[optB86b-vdW] InTeCl in Pmmn, No. 59: net spin moment = 0.00 μB/atom
[DFT-r2SCAN] MgLi2SiS4 in Pnma, No. 62: net spin moment = 0.00 μB/atom